DFT results

Task: estimate the r²SCAN result for orthorhombic Na2MgSiO4 (Pna2_1).
Answer: incompressibility 79 GPa